First-principles data

Formula	System	Method	Remark	Attacked-Si Bader charge [e]	Atoms-in-molecules (AIM) net charge of the leaving nitrogen [e]	Bader charge on the F atom of the molecule [e]	Bader charge on the transferred H atom [e]
hydrogenated amorphous silicon nitride (SiN:H) with 20% H (modelled as Si44N62H26)	reaction Si-N + HF → Si-F + H-N of one molecule with one Si-N bond, at one 1.86 Å bond picked for a low product, with the attacked Si bonded to 4 N, and the leaving N to 3 Si at angles of 120° and 128° to the bond, with the molecule beside it, before it reacts	r2SCAN+rVV10	the glass is a bond-switching model	3.06	-2.28	-0.82	0.72